Simulation summary

## Sn2SiO4 [Cmcm]
r2SCAN+rVV10 results
cell volume per atom: 17 Å³ per atom